We ran r2SCAN on HSE06 geometries on a vacancy of As in zinc-blende GaAs [F-43m] (charge 0, spin 1/2, about Cs symmetry, nucleus: As with 4 Ga at 2.44 to 2.48 Å, 2.48 Å from the atom with the most spin, mean of 2 alike) (remark: this charge is never the stable one; the sign means little, as η is near 1) and found that its CQ(⁷⁵As) is 22.1 MHz.